Calculated properties

We ran DFT (r2SCAN) on C on In's site in bixbyite In2O3 (Ia-3) (C2-symmetric In site, charge +1, C relaxed off the site, like an interstitial beside a vacancy) (remark: rough, as an atom is too loosely held to be harmonic) and found that its C–O stretching force constant for the nearest O among the neighbors of C and of its initial site is 38.1 eV/Å², its spring constant for stretching between carbon and the 2nd closest oxygen atom adjacent to it or to its initial position is 26.5 eV/Å², its radial force constant for the 3rd shortest C–O contact (counting O atoms neighbouring C or its unrelaxed site) is 25.1 eV/Å², its k_stretch(C–O) for the 4th–5th closest O to C among those adjacent to it or to its initial site is -0.7 eV/Å² and its longitudinal spring constant between carbon and its 6th nearest oxygen atom among the neighbors of its relaxed and initial positions is -0.5 eV/Å².